AlN(10-10), with one OH on each top Al and one H on each top N, etch step *Al + *NH2 + HF(g) → *Al-F + NH3(g) (HF turning NH2 into NH3; once the site has reacted with 1 HF), 0.93 nm² cell by RPBE//r2SCAN+rVV10 (remark: not checked against measurements; the surface is metastable, as it has a lower form) => energy change on adsorption of the intact reactant (negative if bound) -0.36 eV, reaction energy ΔEr (free reactants → free products) -1.53 eV, ΔE on going from isolated reactants to isolated products at the preferred site among those tested -1.53 eV
OH-terminated α-cristobalite SiO₂(101) with 4.9 single Si-OH groups per nm², band of the skeletal bend at N bonded to two C, Hf and Si (one mode per cell) at the reacting site after the step Hf-O-H* + SiH(NMe2)3 → Hf-O-SiH(NMe2)2* + HNMe2 (earlier: HfCl4 binds at O-H and loses Cl as HCl, then H2O replaces the grafted group's Cl with OH, releasing HCl (three times)), slab model with a cell area of 1.6 nm² by PBEsol (remark: not checked against measurements; the product may have lower forms; rough, from few k-points) => IIR per cell (in-plane, x + y) 14 km/mol
NbAl3 (I4/mmm), interstitial B, under 1 bar each of B2H6 and H2, if no compound forms by r2SCAN+rVV10 on rescaled r2SCAN geometries (remark: not checked against measurements) => log₁₀ solubility of B (B/host atomic ratio) at 100 °C -16.0, log₁₀ solubility of B (B/host atomic ratio) at 400 °C -6.8, log₁₀ solubility of B (B/host atomic ratio) at 800 °C -2.4
hydroxylated (001) face of anatase-phase TiO₂ bearing 4.7 terminal OH groups per square nanometer, In atom (bonded to 3 C, and to O of the surface) of intact adsorbed InMe3, adsorbate coverage of 0.78 per nm² by r2SCAN ΔSCF on r2SCAN+rVV10 geometries (remark: its lab check passed, but had no case like this; the real surface's full reconstruction is left out; its calibration, in a metal, may not carry over) => In 3d5/2 core ionization energy (relative to the vacuum level of the surface with no adsorbate, calibrated using one experimental peak) 449.10 eV
supported Zn_5 cluster on Mo(110) with a half-monolayer (2×1) adlayer of O in 3-fold hollows, adsorption only, no surface reaction by PBEsol (remark: the same calculation in r2SCAN+rVV10 missed its lab check; a larger cell may hold a lower, longer shape; the flat form isn't level) => energy change on going from the flat-lying to the heaped or upright form 0.30 eV
wurtzite gallium nitride, nearest-neighbor Mg(Ga)–Mg(Ga) pair, ground-state structure at each charge state q by HSE06 (remark: the pair may not be bound; not checked against measurements) => thermodynamic transition level ε(-1/-2) relative to the valence band maximum at a hydrostatic volumetric strain of -1.5% 0.912 eV, thermodynamic transition level ε(-1/-2) relative to the valence band maximum at a hydrostatic volumetric strain of +1.5% 0.916 eV, thermodynamic transition level ε(-1/-2) relative to the valence band maximum under -2% biaxial strain in the (001) plane 0.820 eV, thermodynamic transition level ε(-1/-2) relative to the valence band maximum under +2% biaxial strain in the (001) plane 0.894 eV, (-1/-2) charge transition level above the VBM at -1% strain under uniaxial stress along [100], most favorable defect orientation 0.860 eV, (-1/-2) charge transition level above the VBM at +1% strain under uniaxial stress along [100], most favorable defect orientation 0.900 eV
free-standing 6-cation-layer film of hexagonal P-3m1 La₂O₃ with (0001) faces, indexed on a 3.9 × 3.9 × 6.1 Å cell, 2×2 cell, bare, doped with 1 Si for La and 1 N for O per 53 Å² cell, dopants in the second cation layer by r2SCAN+rVV10 (remark: not checked against measurements) => d_min(Si–N) 1.73 Å, average change in bond vectors far from the dopants 0.07 Å
(001)-oriented polar orthorhombic Hf₀.₅Zr₀.₅O₂ (space group Pca2_1) between short-circuited (110)-oriented tungsten electrodes, 8 cation planes thick, ordered alloy, bcc W strained to fit the film, abrupt single-domain model, polarization counted from cubic fluorite, with Sc in place of all the outermost cations and 1/2 O removed for each outermost cation at its top interface, at the top electrode by LDA on r2SCAN+rVV10 geometries (remark: the same calculation in r2SCAN+rVV10 missed its lab check; includes any change in the interface's bonding) => n-type SBH difference between polarization states (away from minus toward the electrode) 1.43 eV
a single V adatom on bare InP(110) by HSE06+D3(BJ)//r2SCAN+rVV10 (remark: the same calculation in r2SCAN+rVV10 missed its lab check on metal adatoms; the adatom is metastable, as it's lower once it enters or rearranges the surface; it lies within the top layers, so is no ordinary adatom; functionals disagree on its spin) => adatom adsorption energy E_ads (gas-phase atom as zero, negative if bound) -3.056 eV
a-InGaZnO₄ (6.9 OH/nm²), band of the Ga-O stretch of O bonded to two Ga and In (one mode per cell) at the reacting site before the step O-GaMe2* + H2O → O-GaMe(OH)* + CH4 (earlier: GaMe3 binds at O-H and loses Me as CH4), slab model with a cell area of 1.2 nm² by PBEsol (remark: one small patch, and a learned potential made the glass) => mean length of the bonds involved in the stretch 1.886 Å
O vacancy in the near-interface region of amorphous Al₂O₃ on a single MoS₂ layer, 6.3 Å from interface 2 in a-Al₂O₃, coordinated by 3 Al by HSE06+D3(BJ) (remark: one site in one model; one charge is only metastable; includes a wider rearrangement of the stack; not converged with the cell's size; a lower structure may be missing; this method missed its lab check) => thermodynamic charge transition level ε(+2/0) relative to the valence band maximum of monolayer MoS₂ 3.33 eV, (+2/0) transition level below the conduction band minimum of monolayer MoS₂ -1.21 eV, (+2/0) charge transition level above the a-Al₂O₃ VBM 4.17 eV, trap depth below the conduction band of amorphous Al₂O₃, +2/0 transition 1.26 eV
hafnon (hafnium silicate), point defect Sb(Hf), spin-polarized, total moment 0 μB at charge state +1 and 1 μB at charge state 0 by HSE06 (remark: one charge is never the lowest (negative U); such energies were too low in their lab check) => vertical PL energy, conduction band electron captured by the defect at q = +1 2.57 eV, vertical photoionisation energy for electron release from charge state 0 5.25 eV, vertical emission energy for recombination of a valence band hole with the defect in charge state 0 1.99 eV, vertical hole photoionization energy of the defect in charge state +1 4.67 eV